ωB97M-V without VV10//ωB97X-D3(BJ) run on gaseous MnH(CO), name: carbonylhydridomanganese finished: μ = 0.74 D
PBE0-D3(BJ) run on gaseous AsCl2Br finished: dipole moment = 1.43 D, HOMO energy, E_HOMO = -8.43 eV, calculated E_gap (HOMO-LUMO) = 6.25 eV, zero-point vibrational energy = 9.1 kJ/mol, standard-state entropy at 298 K = 347 J/(mol K), harmonic wavenumber of the strongest infrared band = 391 cm⁻¹
ωB97M-V without VV10//ωB97X-D3(BJ) run on gaseous BClBr2, name: dibromochloroborane finished: μ = 0.01 D, isotropic static electronic polarizability = 10.5 Å³
ωB97M-V without VV10//ωB97X-D3(BJ) run on gaseous Ru(CO)2(PMe3), name: dicarbonyl(trimethylphosphine)ruthenium finished: μ = 6.29 D
PBE0-D3(BJ) run on gaseous Zr(SiH3)(OMe)3 finished: dipole moment = 4.26 D, HOMO energy, E_HOMO = -6.47 eV, calculated E_gap (HOMO-LUMO) = 5.88 eV, zero-point vibrational energy = 388.2 kJ/mol, standard-state entropy at 298 K = 532 J/(mol K), harmonic wavenumber of the strongest infrared band = 1204 cm⁻¹
scalar-relativistic r2SCAN run on pair of neutral Ti and Zn atoms in vacuum, μ < 0 if Zn is δ−, lowest-energy electronic solution found finished: dipole moment with the atoms 0.5 Å apart = -3.41 D, dipole moment with the atoms 0.6 Å apart = -3.02 D, dipole moment with the atoms 0.7 Å apart = -3.85 D, dipole moment with the atoms 0.8 Å apart = -4.53 D, dipole moment with the atoms 0.9 Å apart = -5.09 D, dipole moment with the atoms 1 Å apart = -5.40 D
PBE0-D3(BJ) run on gaseous GaH3(C2H4) finished: dipole moment = 2.34 D, HOMO energy, E_HOMO = -8.03 eV, calculated E_gap (HOMO-LUMO) = 7.03 eV, zero-point vibrational energy = 193.1 kJ/mol, standard-state entropy at 298 K = 320 J/(mol K), harmonic wavenumber of the strongest infrared band = 722 cm⁻¹
scalar-relativistic r2SCAN run on pair of neutral N and Au atoms in vacuum, μ < 0 if Au is δ−, lowest-energy electronic solution found finished: dipole moment with the atoms 0.5 Å apart = -1.01 D, dipole moment with the atoms 0.6 Å apart = -3.38 D, dipole moment with the atoms 0.7 Å apart = -2.67 D, dipole moment with the atoms 0.8 Å apart = -2.39 D, dipole moment with the atoms 0.9 Å apart = -2.03 D, dipole moment with the atoms 1 Å apart = -1.45 D